SnTiS2Se2 in P3m1, at 2 GPa by r2SCAN+rVV10 -> atomic volume 21.7 Å³/atom
ordered Hg0.2Zn0.8Se0.8Te0.2 in No. 44 by PBEsol -> harmonic mean of the directional hole effective masses 0.137 m_e, Voigt–Reuss–Hill shear modulus 23.95 GPa, E_Hill 63.26 GPa, Poisson's ratio (Voigt–Reuss–Hill average) 0.320, longitudinal wave speed cL in a polycrystal 3.854 km/s